{"compound": "4H-SiC", "space_group": "P63mc", "system": "Al on Si's site, 4H polytype, charge 0, spin 1/2, on the hexagonal site of Si, about C1 symmetry, nucleus: C with 4 Si at 1.88 to 1.90 Å, 3.01 Å from the atom with the most spin", "method": "DD-PBE0 on HSE06 geometries", "remark": "the cell is far too small for this state; sensitive to the k-mesh; rough, as it's sensitive to the k-mesh", "carbon-13 contact hyperfine coupling [MHz]": 3.37, "axial component b of the carbon-13 hyperfine tensor (A∥ = a + 2b) [MHz]": 5.55}